1. HfRh2Ni [P4/mmm]: HSE06 C13 169.9 GPa, C33 345.9 GPa, C44 133.3 GPa, ν_VRH 0.282, longitudinal sound velocity v_l (polycrystalline) 5.402 km s⁻¹, polycrystalline transverse sound velocity 2.977 km s⁻¹
2. TiMn2Ga [Fm-3m], on the lattice of WMn2Ga: OFR2 (remark: doubtful) magnetic moment per atom 0.74 μ_B/atom